Simulation summary

Task: estimate the rev-vdW-DF2 result for CH3CO adsorbed on Ni-terminated δ-Ni2Si(100) (axes b < a < c) precovered with 15.3 Si per nm² (slab area 1.05 × 10⁻¹⁴ cm² per cell) (remark: the surface itself rearranges).
Answer: shortest bond from adsorbate C to surface Si 1.94 Å, shortest bond from adsorbate O to surface Si 1.67 Å, C-H bond length within the adsorbate 1.10 Å, C-C bond length within the adsorbate 1.52 Å and C-O bond length within the adsorbate 1.43 Å